Computed values

diffusion of the pair of substitutional In and a vacancy on Ni sites along the Σ3 (112)[1-10] symmetric tilt grain boundary in CsCl-type NiAl
functional: r²SCAN
remark: not checked against measurements; a path might leave an antisite behind; a lower path may exist
migration activation energy Ea,m parallel to [1-10]: 2.62 eV
migration activation energy Ea,m parallel to [11-1]: 3.37 eV
minimum migration barrier over directions, relative to the bulk value: -0.12 eV
migration barrier in the easiest direction minus the bulk's, plus the segregation energy: -1.26 eV

osmium adatom on palladium (100)
functional: RPBE
remark: the same calculation in r2SCAN+rVV10 missed its lab check on barriers; the adatom is metastable, as it's lower once it enters or rearranges the surface; the slab's magnetism may be an artefact
hopping barrier along the easiest diffusion direction: 1.309 eV

Hf(NMe2)4 adsorbed on hydroxylated monoclinic ZrO2(-111), with 2.3 terminal OH, 2.3 bridging OH and 2.3 H2O per nm², coverage 0.75 per nm², intact
functional: r2SCAN+rVV10
remark: partly dissociated, with a bond stretched by over 18%; at best metastable, as a reacted form is lower in r2SCAN+rVV10; a bond of the surface opens
shortest N-Zr bond length between adsorbate and surface: 2.37 angstrom
shortest Hf-O bond length between adsorbate and surface: 2.16 angstrom
maximum adsorption-induced Hf–N bond length change: 0.505 angstrom
maximum adsorption-induced C–N bond length change: 0.034 angstrom
maximum adsorption-induced C–H bond length change: -0.016 angstrom

bilayer of MoSiGeN4 (N-Ge-N-Mo-N-Si-N from the bottom) on MoSiGeN4 (N-Si-N-Mo-N-Ge-N from the bottom) midway between AbBcBbA BcCaCcB and AbBcBbA CaAbAaC stacking, sites lettered from the bottom, anions in capitals
functional: rev-vdW-DF2
remark: not checked against measurements
E_rel vs. AbBcBbA BcCaCcB stacking: 12.02 meV per unit cell
d_int (distance between the layers' facing atomic planes): 2.980 angstrom